Calculated properties

Within optB88-vdW//rev-vdW-DF2, CCHCHC* on Ru(0001) (remark: the same calculation in rev-vdW-DF2 missed its lab check) is found to have a ΔE_f [CH4(g)/H2(g) reference] of 3.55 eV.

Within r2SCAN+rVV10//rev-vdW-DF2, Al(CH3)3Br* on Mo(321) (remark: the same calculation in rev-vdW-DF2 missed its lab check; some starts fell apart, so it may be short-lived) is found to have a formation energy w.r.t. Al(s) + HBr(g) + CH4(g) + H2(g) of -1.82 eV.

one added water molecule (whole or as two hydroxyls) in amorphous InGaZnO4 of low density (4.75 g/cm³) (mean over sites beside voids, Fermi level at the conduction band minimum, against water vapour) was studied in HISS (remark: a learned potential made the glass; not checked against measurements, and a related check on crystals missed; without dispersion), where its formation energy (charge 0, as two hydroxyls) equals -1.56 eV and its formation energy (charge 0, as a whole molecule) equals -1.04 eV.

Within r2SCAN+rVV10//rev-vdW-DF2, SiOC(CF3)(CHC(CF3)(O))* on Rh(111) (remark: the same calculation in rev-vdW-DF2 missed its lab check; the slab's lower magnetic state isn't used) is found to have a formation energy with gas-phase H2O, CH4, SiH4, HF and H2 molecules as reference of 6.67 eV.

adsorbed C atom on CH-precovered Ir(111), CH precoverage 3.9 × 10¹⁴ cm⁻² (1.03 nm² of surface per periodic cell) was studied in optB88-vdW//rev-vdW-DF2 (remark: the same calculation in rev-vdW-DF2 missed its lab check on clean surfaces), where its ΔE_f [CH4(g)/H2(g) reference] equals 1.80 eV and its coverage-induced change in adsorption energy from the clean surface (positive if weaker) equals 0.34 eV.